{"compound": "AlGa2InO6", "space_group": "Cm, No. 8", "method": "MACE-MPA-0+D3(BJ) (machine-learned potential)", "formation enthalpy [eV per atom]": -2.27}
{"compound": "LiFe2OF5", "space_group": "Pc", "method": "PBE+U", "formation enthalpy [eV per atom]": -2.59}